| Crystal | Space group | Case | Functional | Remark | Result |
|---|---|---|---|---|---|
| ZnAgCd$_2$Ba | Fmm2, #42 | - | optB86b-vdW | - | density of states N(E) averaged over approximately E$_F$ ± 0.4 eV 0.609 states/eV per atom |
| VNb$_2$S$_3$ | R32, #155 | - | HSE06 hybrid DFT | - | density of states N(E) averaged over approximately E$_F$ ± 0.4 eV 0.529 states/eV per atom |
| Nb$_3$TiS$_8$ | C2/m, #12 | - | r2SCAN+D3(BJ) | - | density of states N(E) averaged over approximately E$_F$ ± 0.4 eV 0.500 states/eV per atom |
| Mo$_2$W$_2$Si$_5$Ge$_3$ | I4mm, #107 | - | DFT-LDA | - | density of states N(E) averaged over approximately E$_F$ ± 0.4 eV 0.177 states/eV per atom |
| Hf3Nb3Au2 | R32 | - | BEEF-vdW | - | density of states N(E) averaged over approximately E$_F$ ± 0.4 eV 0.762 states/eV per atom; alloy formation enthalpy from the Pm-3n parent compounds Nb$_3$Au and Hf$_3$Au -52.97 meV per atom |
| PdRuP | F-43m, #216 | - | DFT (PBEsol) | doubtful | density of states N(E) averaged over approximately E$_F$ ± 0.4 eV 0.480 states/eV per atom |
| ordered VSe$_{1.25}$S$_{0.75}$ | Cm, #8 | - | rev-vdW-DF2 | - | density of states N(E) averaged over approximately E$_F$ ± 0.4 eV 0.630 states/eV per atom; spin polarisation near the Fermi level 19.40 %; largest local spin magnetic moment μ$_{spin}$ 0.913 μB |
| Sr4Cd4SiGe3 | I4mm | - | DFT-LDA | - | density of states N(E) averaged over approximately E$_F$ ± 0.4 eV 0.275 states/eV per atom |
| Zr$_2$HfK$_3$Te$_6$ | Cm, #8 | - | r2SCAN meta-GGA | - | density of states N(E) averaged over approximately E$_F$ ± 0.4 eV 0.522 states/eV per atom; Γ-point frequency of the computational cell's topmost phonon branch 207.6 cm-1; alloy formation enthalpy from the R3m parent compounds KZrTe$_2$ and KHfTe$_2$ -2.180 meV per atom |
| Ca3YLu2Rh6 | Cmmm | - | vdW-DF-cx | - | density of states N(E) averaged over approximately E$_F$ ± 0.4 eV 0.393 states/eV per atom |
| ordered Hf$_{0.5}$Zr$_{0.5}$V$_5$ | C2/m, #12 | - | r2SCAN+SOC | - | density of states N(E) averaged over approximately E$_F$ ± 0.4 eV 1.562 states/eV per atom |
| Pb$_4$Al$_4$Sc$_3$Y | Cm, #8 | on the lattice of YSc3Al4Ge4 | DFT-LDA | - | density of states N(E) averaged over approximately E$_F$ ± 0.4 eV 0.350 states/eV per atom |
| Ga$_3$Rh$_2$Ru | P4/mmm, #123 | - | MS-PBEl | - | density of states N(E) averaged over approximately E$_F$ ± 0.4 eV 0.307 states/eV per atom |
| orthorhombic BaSrIn2N2 | Imma | - | SG4 | - | density of states N(E) averaged over approximately E$_F$ ± 0.4 eV 0.217 states/eV per atom; alloy formation enthalpy from the P4/nmm parent compounds SrInN and BaInN 14.26 meV per atom |
| Ba2Zn2Al | C2/m | - | DFT (PBEsol) | - | density of states N(E) averaged over approximately E$_F$ ± 0.4 eV 0.669 states/eV per atom |
| In$_2$Au$_4$YLa$_5$ | I4mm, #107 | - | optB86b-vdW | doubtful: the average over energy may be far from the value at the Fermi level itself, and can even change the other way | density of states N(E) averaged over approximately E$_F$ ± 0.4 eV 0.927 states/eV per atom |
| AlMg | Pmmm, #47 | - | r2SCAN meta-GGA | - | density of states N(E) averaged over approximately E$_F$ ± 0.4 eV 0.388 states/eV per atom; intraband plasma frequency ω$_p$ (isotropic average) 9.500 eV; ⟨ρλ⟩ (orientational average) 7.391 10⁻¹⁶ Ω m² |
| HfZn3 | I4/mmm | - | r2SCAN+SOC | - | density of states N(E) averaged over approximately E$_F$ ± 0.4 eV 0.294 states/eV per atom |
| Ti$_4$ZrHf | Immm, #71 | - | AM05 | - | density of states N(E) averaged over approximately E$_F$ ± 0.4 eV 1.116 states/eV per atom |
| Ga$_2$CoFe | C2/m, #12 | - | DFT (PBEsol) | - | density of states N(E) averaged over approximately E$_F$ ± 0.4 eV 0.862 states/eV per atom; spin polarisation near the Fermi level -21.41 %; largest local spin magnetic moment μ$_{spin}$ 0.387 μB |
| Zn$_4$Au$_4$Y$_2$CaSr | C2/m, #12 | - | DFT (PBEsol) | - | density of states N(E) averaged over approximately E$_F$ ± 0.4 eV 0.621 states/eV per atom; Hill-averaged shear modulus G$_H$ 23.41 GPa; Young's modulus E in the Hill approximation 62.88 GPa; Γ-point frequency of the computational cell's topmost phonon branch 193.2 cm-1; alloy formation enthalpy from the P-3m1 parent compounds SrYAu$_2$Zn$_2$ and CaYAu$_2$Zn$_2$ 4.633 meV per atom; Hill-averaged Poisson ratio 0.343 |
| WV | Pm-3m, #221 | 1 + 1 superlattice | HSE06 hybrid DFT | - | density of states N(E) averaged over approximately E$_F$ ± 0.4 eV 0.739 states/eV per atom |
| Ni2CuAl3 | P2/m | - | LDA (VWN) | - | density of states N(E) averaged over approximately E$_F$ ± 0.4 eV 0.303 states/eV per atom |
| V$_2$CN | P3m1, #156 | - | r2SCAN+SOC | - | density of states N(E) averaged over approximately E$_F$ ± 0.4 eV 0.672 states/eV per atom |